First-principles data

According to r2SCAN+rVV10, the C_Te–V_Te complex with the vacancy across the layer in free-standing monolayer 2H-MoTe2 has a charge state with the lowest formation energy at midgap EF of 0.00 e.